The (11-20) surface of Pd3Ni4 [R3m] (6.6 Å film) was studied in r2SCAN, where its magnetic moment equals 0.65 Bohr magnetons per atom.
Within PET-MAD-S 1.6 (machine-learned potential), Ga₂S₅ [I4/m] is found to have a Voigt–Reuss–Hill shear modulus of 28.79 GPa, a Hill Young's modulus EH of 65.92 GPa, a single-crystal elastic constant C11 of 71.91 GPa, a single-crystal elastic constant C12 of -10.81 GPa, a single-crystal elastic constant C13 of 15.94 GPa and a single-crystal elastic constant C33 of 113.1 GPa.
Within GAM, IrGe4 [P3121] is found to have a mean density of states in a window of roughly ±0.4 eV centred on EF of 0.232 states/eV per atom.
Bi₂Si₃O₉ [P6₃/m] was studied in OFR2, where its calculated largest energy gap near the Fermi level equals 3.937 eV and its calculated HOMO-LUMO energy gap ΔEHL equals 3.937 eV.
Within PET-MAD-S 1.6 (machine-learned potential), PtCu6 [R-3m] is found to have a single-crystal elastic constant C11 of 241.6 GPa, a single-crystal elastic constant C12 of 113.4 GPa, a single-crystal elastic constant C13 of 87.77 GPa, a single-crystal elastic constant C33 of 275.3 GPa and a single-crystal elastic constant C44 of 25.70 GPa.
AgRhMg₆(100) surface [I4/mmm] (9.1 Å thick) was studied in sX-LDA, where its mean density of states in a window of roughly ±0.2 eV centred on EF equals 0.349 states/eV per atom.
The point defect Pd_V in spinel VMg₂O₄ (1 of 4 replaced) was studied in PBEsol (remark: doubtful), where its ΔE_sub equals 6.25 eV.
Within r2SCAN, Al₃CuY₃Si₂(10-10) surface [P-62m] (17.8 Å thick) is found to have a workfunction of 2.89 eV.